{"compound": "indium monosulfide", "space_group": "P6_3mc", "method": "SCAN", "energy relative to the Pnnm structure [meV/atom]": 308.2}